DFT results

optB88-vdW predicts that WSn2Se6 (C2/m) has an enthalpy of formation of -0.26 eV atom⁻¹.
PBEsol predicts that MnWO4 (manganese(II) tungstate) (P2/c) has a min. W–1NN distance of 1.807 Å and a distance from tungsten to the furthest atom in its first coordination sphere of 2.125 Å.
GFN1-xTB (tight binding) predicts that NaAg4Br5 (C2/m) (+2.4% biaxial strain in the (001) plane) has a volume per atom of 25.1 Å^3/atom.
SevenNet-l3i5 (machine-learned potential) predicts that GeSb2O6 (R3) (in the SnSb2O6 lattice) has a bulk modulus B of 33 GPa.